crystal & space group & theory & heat of formation [eV atom⁻¹] \\
\hline
orthorhombic Na₃SF & Pnma & r²SCAN+rVV10 & -1.92 \\
HfZrCu2Ga2 & P-6m2 & DFT (r2SCAN) & -0.49 \\
triclinic LaNi₄O(AsO₃)(AsO₄)₂ & P1 & DFT (r2SCAN) & -1.52 \\
monoclinic Mn₄Al₃ & C2/m & DFT (r2SCAN) & -0.17 \\